Computed values

DFT-LDA run on Hf4TeSe3H4I4 [R3m] (remark: doubtful: it includes the strain energy of another functional's geometry) finished: energy of mixing ΔE_mix (reference states: HfTeHI and HfSeHI, both in space group R3m) = 2.681 meV atom⁻¹